Calculated properties

CsBaBr₃ (Cmcm, No. 63) by r²SCAN → net magnetic moment 0.00 μB/atom
La₂ZnSb₄ (P-4m2, No. 115) by r2SCAN+rVV10 → net magnetic moment 0.00 μB/atom
VMn₄CoAl₂ (R3m, No. 160) by r²SCAN → net magnetic moment 0.26 μB/atom
InTeI (P2₁/c, No. 14) by PBE → net magnetic moment 0.00 μB/atom
Tl₂Ag₂SnS₄ (Ibam, No. 72) by r²SCAN → net magnetic moment 0.00 μB/atom
KCr2SbO6 (P63/mcm) by r²SCAN → net magnetic moment 0.00 μB/atom
dolomite-type BaSn(BO₃)₂ by PBE → net magnetic moment 0.00 μB/atom
KLaRu₂O₆ (Imm2, No. 44) by r²SCAN → net magnetic moment 0.40 μB/atom
NaI7O18 (P3) by r2SCAN+rVV10 → net magnetic moment 0.00 μB/atom
AcPtGe (P-6m2) by r²SCAN → net magnetic moment 0.00 μB/atom
CsSrCl3 (Im-3) by r²SCAN → net magnetic moment 0.00 μB/atom
Na₂MoF₆ (P-31m, No. 162) by r2SCAN+U (remark: the magnetic order is undecided) → net magnetic moment 0.22 μB/atom